DFT results

Crystal; Space group; System; expt.; Method; Remark; Result
Fe3C; Pnma; -; -; GGA-PBE; -; "density of states within about 0.4 eV of the Fermi energy 1.023 states/eV per atom; spin polarization near the Fermi level 1.87 %; highest spin moment of any atom 1.720 Bohr magnetons"
Hf3WO8; P1; -; -; GGA-PBE; -; density of states within about 0.4 eV of the Fermi energy 0.406 states/eV per atom
Pt2S2SeTe; C2/m; -; -; rev-vdW-DF2; -; density of states within about 0.4 eV of the Fermi energy 0.278 states/eV per atom
AlP2N3; C2/m; -; -; vdW-DF-C09; doubtful; density of states within about 0.4 eV of the Fermi energy 0.163 states/eV per atom
Pt3NiGe2Si2; Pm; +2.4% [001] uniaxial strain; -; r²SCAN; -; "density of states within about 0.4 eV of the Fermi energy 0.299 states/eV per atom; total energy per atom referenced to zero strain 3.818 meV/atom; uniaxial stress (tension positive) 3.126 GPa"
Ta2Nb3TiC6; Pm; -3.6% axial strain along [010] at fixed cross-section; -; LDA; -; density of states within about 0.4 eV of the Fermi energy 0.331 states/eV per atom
HfMo5CN5; P3m1; -1.5% (0001) biaxial strain; -; GGA-PBEsol; -; density of states within about 0.4 eV of the Fermi energy 0.403 states/eV per atom
Sb; Cmce; at 2 GPa; -; PBE+D3; -; density of states within about 0.4 eV of the Fermi energy 0.338 states/eV per atom
Mo3ReS8; P-6m2; at 1.5 GPa; -; LDA; -; density of states within about 0.4 eV of the Fermi energy 0.259 states/eV per atom
L11 CoPt; -; ferromagnetic configuration; CoPt (CuAuI type, P4/mmm): ordered moment 1.6 μB (for Co, atomically ordered); GGA-PBE; -; "density of states within about 0.4 eV of the Fermi energy 1.092 states/eV per atom; spin polarization near the Fermi level -61.91 %; highest spin moment of any atom 1.897 Bohr magnetons"
Ta5Pt3Si8; Pm; +2.25% (001) biaxial strain; -; r2SCAN+rVV10; -; density of states within about 0.4 eV of the Fermi energy 0.403 states/eV per atom
W3AlC2; P63/mmc; -; -; r2SCAN+rVV10; -; density of states within about 0.4 eV of the Fermi energy 0.623 states/eV per atom
Fe2PtPdNi8; P2/m; +3% biaxial strain in the (001) plane; -; GGA-PBE; -; "density of states within about 0.4 eV of the Fermi energy 1.127 states/eV per atom; spin polarization near the Fermi level -60.36 %; highest spin moment of any atom 2.996 Bohr magnetons; total energy per atom referenced to zero strain 20.49 meV/atom; ⟨σ∥⟩ (tension positive) 9.139 GPa"
Ge2Sn9C; P3m1; -; -; rev-vdW-DF2; -; density of states within about 0.4 eV of the Fermi energy 0.285 states/eV per atom
WMoAl10; P312; at 16 GPa; -; MS2; -; density of states within about 0.4 eV of the Fermi energy 0.159 states/eV per atom
Mg2CeCu9; P63/mmc; -1% biaxial strain in the (11-20) plane; -; LDA; -; "density of states within about 0.4 eV of the Fermi energy 0.866 states/eV per atom; total energy per atom referenced to zero strain 1.846 meV/atom; ⟨σ∥⟩ (tension positive) -2.237 GPa"